Task: estimate the transition-state theory on optB88-vdW//r2SCAN+rVV10 (no better than guessing on published processes) result for the initial uptake of tetraisopropoxohafnium with no inhibitor on bare Pt(111) surface relative to amorphous SiO2 with 4.1 OH nm⁻² (P_prec = 10 Pa) (remark: r2SCAN+rVV10 missed its lab check on sticking probabilities; first steps on ideal surfaces, not a film's selectivity; one patch of a glass that a learned potential made; the slab has a lower form; this approach missed its lab check on selectivity; uptake on Pt(111) may be too high).
Answer: log10 of the uptake rate on Pt(111) over that on SiO2 (150 °C) 0.0, log10 of the uptake rate on Pt(111) over that on SiO2 (250 °C) 0.0 and log10 of the uptake rate on Pt(111) over that on SiO2 (350 °C) 0.0